Simulation summary

titanium orthosilicate (TiSiO₄) (Cmmm) (+2.4% uniaxial strain along [100]) was studied in HSE06 hybrid DFT, where its calculated E_gap equals 2.7 eV.
Al4AsSb3 (Cmmm) was studied in r2SCAN meta-GGA, where its calculated E_gap equals 0.0 eV.